SCAN run on orthorhombic ordered Mg0.25Zn0.75O (space group Amm2, orthorhombic), -1.2% (010) biaxial strain finished: mean electron effective mass = 0.25 electron masses
DFT (r2SCAN) run on rhombohedral CaCN2 (space group R-3m, rhombohedral), +1% (0001) biaxial strain finished: mean electron effective mass = 0.60 electron masses
DFT (PBE) run on orthorhombic NbAgK2S4 (space group Fddd, orthorhombic) (remark: doubtful) finished: mean electron effective mass = 2.37 electron masses
DFT (PBEsol) run on SnSi4C5 (space group I-4) (remark: doubtful) finished: mean electron effective mass = 0.31 electron masses
DFT (PBEsol) run on monoclinic ordered Hf0.5Zr0.5O2 (space group P2_1/m, monoclinic) finished: mean electron effective mass = 0.84 electron masses
DFT (PBE) run on TiWO5 (space group Pmn21) finished: mean electron effective mass = 0.73 electron masses
GFN1-xTB (tight binding) run on orthorhombic AlB3N4 (space group Pmm2, orthorhombic) (remark: doubtful: it relaxed to a cell whose proportions differ from the given one's by over 8%) finished: mean electron effective mass = 1.39 electron masses
DFT (PBE) run on tetragonal Al2YLaO6 (space group I-42m, tetragonal) finished: mean electron effective mass = 0.66 electron masses
DFT (PBE) run on AlB2N3 (space group Cmc21), +1.6% biaxial strain in the (010) plane, other dimensions held finished: mean electron effective mass = 0.91 electron masses
GFN1-xTB (tight binding) run on monoclinic MoWS3Se (space group Cm, monoclinic), biaxially strained by +3% in the (100) plane, cell otherwise fixed (remark: doubtful: it relaxed to a cell whose proportions differ from the given one's by over 8%) finished: mean electron effective mass = 0.68 electron masses
DFT (PBEsol) run on cubic HfCaO3, at 8 GPa finished: mean electron effective mass = 0.49 electron masses
revPBE+D3(BJ) run on orthorhombic NaOH, -1.5% uniaxial deformation along [100], cell otherwise fixed finished: mean electron effective mass = 0.52 electron masses
DFT (r2SCAN) run on tetragonal ordered Sc0.5Al0.5N (space group P4/mmm, tetragonal), +1.5% (100) biaxial strain finished: mean electron effective mass = 0.29 electron masses
DFT (PBE) run on rhombohedral ordered CdS0.5Se0.5 (space group R3m, rhombohedral), shear strain of +3.6% between the [11-20] and [0001] directions (remark: doubtful: the differences between the cells may be largely numerical noise or rounding) finished: mean electron effective mass = 0.08 electron masses
DFT (PBE) run on tetragonal ordered W0.5Mo0.5O3 (space group P4/n, tetragonal), +0.5% (001) biaxial strain finished: mean electron effective mass = 0.24 electron masses
DFT (PBEsol) run on CsYHgSe3 (space group Cmcm), +1% biaxial strain in the (001) plane finished: mean electron effective mass = 0.21 electron masses
DFT (LDA) run on tetragonal GaScBa2O4F2 (space group I4/mmm, tetragonal), +0.5% (110) biaxial strain finished: mean electron effective mass = 0.49 electron masses
DFT (r2SCAN) run on hexagonal AlYSc2O6 (space group P-6m2, hexagonal) finished: mean electron effective mass = 0.63 electron masses
DFT (LDA) run on InGa3Se2S2 (space group P3m1), +2% biaxial strain in the (0001) plane finished: mean electron effective mass = 0.09 electron masses
PBEsol+U run on HfSiO4 (space group Cmmm) finished: mean electron effective mass = 0.52 electron masses
PBE+D3(BJ) run on monoclinic As2Se3 (space group C2/m, monoclinic), uniaxially strained by -1% along [001] finished: mean electron effective mass = 0.21 electron masses [lab value: unstrained As2Se3 (phase not stated): electron mass 0.36 m_e]
GFN1-xTB (tight binding) run on 39R-SiC finished: mean electron effective mass = 0.64 electron masses [lab value: SiC (phase not stated): electron mass 0.6 m_e]
DFT (PBE) run on monoclinic SnLa2CaO6 (space group P2_1/c, monoclinic) finished: mean electron effective mass = 0.53 electron masses
DFT (LDA) run on rhombohedral ScInO3 (space group R3c, rhombohedral) finished: mean electron effective mass = 0.40 electron masses
DFT (PBEsol) run on monoclinic CdPb5Te6 (space group C2/m, monoclinic) (remark: doubtful: the gap is so narrow that the bands may be inverted) finished: mean electron effective mass = 0.17 electron masses
DFT (PBEsol) run on rhombohedral CdCaC2O6 (space group R-3, rhombohedral), +1.5% (10-10) biaxial strain finished: mean electron effective mass = 0.84 electron masses
DFT (PBEsol) run on monoclinic Al3Sc2YN6 (space group C2/m, monoclinic) (remark: doubtful) finished: mean electron effective mass = 0.22 electron masses
AM05 run on Ge3Si3N8 (space group P-6), -2.25% biaxial strain in the (0001) plane, other dimensions held finished: mean electron effective mass = 0.40 electron masses
DFT (r2SCAN) run on rhombohedral Ge4SnSiN8 (space group R3m, rhombohedral), +1% (0001) biaxial strain finished: mean electron effective mass = 0.46 electron masses
DFT (r2SCAN) run on orthorhombic Mg6As2BiSb (space group Ama2, orthorhombic) finished: mean electron effective mass = 0.14 electron masses
DFT (PBE) run on monoclinic LiNaB2O4 (space group C2, monoclinic) finished: mean electron effective mass = 0.64 electron masses
DFT (PBE) run on monoclinic In4BP5 (space group Cm, monoclinic), -1% (001) biaxial strain finished: mean electron effective mass = 0.31 electron masses